crystal; symmetry; method; result
Cr4 Mo1; I4/m; r2SCAN meta-GGA; elastic stiffness constant C16 -27.5 GPa
Zr6NiC4; Cmcm; r2SCAN meta-GGA; "electron occupation of the 4d subshell per zirconium atom 2.9; EF-referenced center of mass of the occupied Zr 4d partial DOS -2.52 eV; electron occupation of the 3d subshell per nickel atom 8.8; EF-referenced center of mass of the occupied Ni 3d partial DOS -2.25 eV; electron occupation of the 2p subshell per carbon atom 3.3; EF-referenced center of mass of the occupied C 2p partial DOS -2.76 eV"